Simulation summary

We ran r²SCAN on MoV2Ge [Ama2] and found that its formation energy is -0.38 eV/atom.
We ran PET-OMat-S (machine-learned potential) on TaTi3Se6Te2 [P-6m2] (remark: doubtful: it includes the strain energy of another functional's geometry) and found that its formation energy is -0.81 eV/atom.
When WPt5 [P-62m] is calculated with r2SCAN-L, the formation energy is -0.15 eV/atom.
When SrInAs [P-6m2] is calculated with HSE, the formation energy is -0.61 eV/atom.
We ran GGA-PBEsol on Sr2CuFeO3S [P4/nmm] and found that its formation energy is -1.88 eV/atom.
When Ti3FeRh2 [P4/mmm] is calculated with PET-OMat-S (machine-learned potential), the formation energy is -0.63 eV/atom.
We ran rev-vdW-DF2 on Hf3PtS2Se6 [P2/m] and found that its formation energy is -1.10 eV/atom.
We ran GGA-PBEsol on Ag4HgGe2Te7 [Cc] and found that its formation energy is -0.04 eV/atom.
When LiAg2NbSe4 [P-42m] is calculated with HSE, the formation energy is -0.77 eV/atom.
When TiPdCuIn [F-43m] is calculated with MS-PBEl, the formation energy is -0.43 eV/atom.
When CdPbCu4O6 [Pmm2] is calculated with SevenNet-0 (machine-learned potential), the formation energy is -0.72 eV/atom.
We ran r²SCAN on Si3NbO8 [Cmmm] (remark: doubtful: it relaxed to a cell whose proportions differ from the given one's by over 8%) and found that its formation energy is -2.04 eV/atom.
We ran PET-OMat-S (machine-learned potential) on Si2CN4 [Aea2] and found that its formation energy is -0.74 eV/atom.
We ran OFR2 on LaZnGe [P63/mmc] and found that its formation energy is -0.78 eV/atom.
We ran RPA@PBEsol on CoCu [Pm-3m] (remark: doubtful: it includes the strain energy of another functional's geometry) and found that its formation energy is 0.23 eV/atom.
We ran DFT-LDA on FeGeOS [P4/nmm] (remark: doubtful: it includes the strain energy of another functional's geometry) and found that its formation energy is -0.61 eV/atom.
We ran PET-OMat-S (machine-learned potential) on Mg3La3Pt2Ag [P-62m] and found that its formation energy is -0.70 eV/atom.
We ran PBEsol+D3 on In2SnS5 [P1] (remark: doubtful: it includes the strain energy of another functional's geometry) and found that its formation energy is -0.44 eV/atom.
When In5AlP5Bi [P3m1] is calculated with HSE (remark: doubtful: it includes the strain energy of another functional's geometry), the formation energy is -0.27 eV/atom.
We ran r²SCAN on MnGe2 [I4/mcm] (remark: doubtful) and found that its formation energy is 0.07 eV/atom.
When Cu2In5GaP4S4 [I-42m] is calculated with r²SCAN, the formation energy is -0.51 eV/atom.
We ran GGA-PBEsol on CsKVF2Br4 [I-4m2] and found that its formation energy is -1.93 eV/atom.
We ran SevenNet-l3i5 (machine-learned potential) on Ni5AuAgIn5 [Cm] and found that its formation energy is -0.10 eV/atom.
When Ru5Ge [Cmmm] is calculated with PET-OMat-S (machine-learned potential), the formation energy is 0.08 eV/atom.